Q: What does r2SCAN on HSE06 geometries give for Ga on N's site in wurtzite GaN (P63mc) (charge 0, spin 1, about C3v symmetry, nucleus: Ga with 3 N at 1.96 to 1.97 Å and 1 Ga at 2.22 Å, 2.22 Å from the atom with the most spin) (remark: the isotropic part lacks core polarization; in a test radical the isotropic part was over 25% off the all-electron value)?
A: The isotropic hyperfine parameter a(⁶⁹Ga) is -72.0 MHz and the ⁶⁹Ga anisotropic hyperfine parameter b (A∥ = a + 2b) is -1.40 MHz.

Q: What does PBEsol on HSE06 geometries give for F on O's site next to a vacancy of Ga in beta-Ga2O3 (C2/m) (charge +1, spin 3/2, on the Ga site with 4 O at a mean 1.84 Å and the O site with 3 Ga at a mean 1.91 Å, about Cs symmetry, nucleus: Ga with 6 O at 1.91 to 2.06 Å, 3.42 Å from the atom with the most spin, mean of 2 alike) (remark: the ground state is unsure; the isotropic part lacks core polarization)?
A: The isotropic hyperfine parameter a(⁶⁹Ga) is -30.0 MHz and the ⁶⁹Ga anisotropic hyperfine parameter b (A∥ = a + 2b) is 0.35 MHz.